Calculated properties

At the PBEsol level, Hf2TiTaO8 (space group P2) shows a density ρ of 7.560 g/cm^3, an average nearest-neighbor distance of 1.997 Å, a length of lattice vector a of 5.573 Å, a b lattice parameter of 5.568 Å, a unit cell dimension c of 5.765 Å and a β (conventional cell) of 118.8 °.
At the PBE+D3(BJ) level, NbTe2 (space group R3m, rhombohedral) shows a density ρ of 7.624 g/cm^3, an average nearest-neighbor distance of 2.786 Å, a length of lattice vector a of 3.623 Å, a unit cell dimension c of 20.01 Å and an average nearest-neighbor distance at the 3-coordinate Te site of 2.787 Å. When NbTe2 (hexagonal) is measured, the density is 7.6 g/cm³ (298 K).
At the PBE level, Mg3ZnO4 (space group P4/mmm) shows a density ρ of 4.306 g/cm^3, an average nearest-neighbor distance of 2.125 Å, a length of lattice vector a of 3.023 Å, a unit cell dimension c of 8.539 Å and a shortest interatomic distance involving Zn of 2.137 Å.
According to r2SCAN, LaBiAl2O6 (space group P4/nbm, tetragonal) has a density ρ of 7.660 g/cm^3, an average nearest-neighbor distance of 2.017 Å, a length of lattice vector a of 5.330 Å and a unit cell dimension c of 7.599 Å.
According to PBEsol, K2PdF6 (space group Fm-3m, cubic) has a density ρ of 3.541 g/cm^3, an average nearest-neighbor distance of 2.144 Å, a length of lattice vector a of 8.243 Å and an average nearest-neighbor distance at the 12-coordinate K site of 2.918 Å.
According to r2SCAN, fcc Fe (space group Fm-3m, cubic) has a density ρ of 7.644 g/cm^3, an average nearest-neighbor distance of 2.579 Å, a length of lattice vector a of 3.647 Å and an average nearest-neighbor distance at the 12-coordinate Fe site of 2.579 Å. When it is measured, the density is 7.65 g/cm³ (γ, fcc, high-temperature phase) and a = 3.63 Å (γ, fcc).
At the PBEsol level, WNbCN (space group P-6m2) shows a density ρ of 10.41 g/cm^3, an average nearest-neighbor distance of 2.074 Å, a length of lattice vector a of 3.592 Å, a unit cell dimension c of 4.323 Å and an average nearest-neighbor distance at the 5-coordinate W site of 2.109 Å.
According to PBEsol, Lu2CoTiO6 (space group Fm-3m) has a density ρ of 8.705 g/cm^3, an average nearest-neighbor distance of 2.021 Å, a length of lattice vector a of 7.499 Å and an average nearest-neighbor distance at the 12-coordinate Lu site of 2.651 Å.
According to PBEsol, Tl5AlBi6 (space group I4/mmm, tetragonal) has a density ρ of 10.93 g/cm^3, an average nearest-neighbor distance of 3.383 Å, a length of lattice vector a of 4.784 Å, a unit cell dimension c of 30.59 Å and an average nearest-neighbor distance at the 10-coordinate Al site of 3.384 Å.
According to PBE, D03 Fe3Al has a density ρ of 6.770 g/cm^3, an average nearest-neighbor distance of 2.493 Å, a length of lattice vector a of 5.757 Å and an average nearest-neighbor distance at the 8-coordinate Fe site of 2.493 Å. When it is measured, the density is 6.7 g/cm³ and a = 5.789 Å (DO3, 298 K).
At the PBE+D3(BJ) level, LiBiCl4 (space group C2/m) shows a density ρ of 3.883 g/cm^3, an average nearest-neighbor distance of 2.628 Å, a length of lattice vector a of 11.92 Å, a b lattice parameter of 3.925 Å, a unit cell dimension c of 6.635 Å and a β (conventional cell) of 99.76 °.
According to PBEsol, ordered CuAlS1.5Se0.5 (space group C2, monoclinic) has a density ρ of 3.905 g/cm^3, an average nearest-neighbor distance of 2.289 Å, a b lattice parameter of 5.343 Å, a unit cell dimension c of 5.340 Å and a β (conventional cell) of 116.5 °.
At the PBE level, cubic SrTiO3 (space group Pm-3m) (-3% biaxial strain in the (001) plane) shows a density ρ of 5.182 g/cm^3, an average nearest-neighbor distance of 2.090 Å, a shortest Ti–neighbor distance in the first coordination shell of 1.911 Å, a maximum first-shell Ti–neighbour separation r_max of 2.011 Å and a (001) out-of-plane strain of 2.066 %. Experimentally, unstrained SrTiO3 (Pm-3m) has a density of 5.1 g/cm³.
At the PBE level, ordered Zr0.5Ti0.5Ge (space group R-3m, rhombohedral) shows a density ρ of 6.208 g/cm^3, an average nearest-neighbor distance of 2.641 Å, a length of lattice vector a of 3.815 Å, a unit cell dimension c of 18.10 Å and a shortest interatomic distance involving Ti of 2.610 Å.
At the PBEsol level, Ni2InGe (space group Fm-3m, cubic) shows a density ρ of 9.194 g/cm^3, an average nearest-neighbor distance of 2.615 Å, a length of lattice vector a of 6.039 Å and an average nearest-neighbor distance at the 8-coordinate In site of 2.615 Å.
At the rVV10 level, PbZnSe2 (space group P3m1, trigonal) shows a density ρ of 5.825 g/cm^3, an average nearest-neighbor distance of 2.614 Å, a length of lattice vector a of 4.137 Å, a unit cell dimension c of 8.279 Å and a d_avg (Se site to first-shell neighbours) of 2.670 Å.